{"formula": "C10H16ClCuN4S2", "sg": "C2/c", "xc": "hybrid DFT (HSE06)", "computed minimum direct band gap [eV]": 4.34, "computed band gap with SOC [eV]": 4.25}